Ru at the grain boundary of a Σ3 (112)[1-10] symmetric tilt bicrystal of fcc Rh, with 1.41 solute atoms per square nanometre by r²SCAN (remark: this method missed its lab check; the solute's site lies off the boundary plane) → most negative segregation energy among the sites, from the most stable site in bulk Rh (negative = attractive) -0.02 eV